Simulation summary

[a mean-field microkinetic model on RPBE//rev-vdW-DF2 (worse than guessing on published processes)] thermal atomic layer deposition of Ru on Ru(0001) using RuOF4, NH3 and H2, pulsed in that order, doses: 10 Pa for 2 s then 100 Pa for 10 s then 100 Pa for 10 s, with 5 s purges (remark: this model missed its lab check; depends on steps whose barriers are unknown; no growth of Ru; that may be false, as this functional puts deposition too far uphill): net Ru growth per cycle (200 °C) = 0.00 atoms/nm²